Computed values

Task: estimate the r2SCAN on r2SCAN+rVV10 geometries result for one H2 molecule in amorphous TiO2 (at one cell's lowest site, centred 2.45 Å from the nearest atom of the undisturbed glass, closest contact H to O 2.14 Å) (remark: not checked against measurements; a learned potential made the glass).
Answer: incorporation energy E<sub>inc</sub> (free-gas reference, negative means bound) 0.24 eV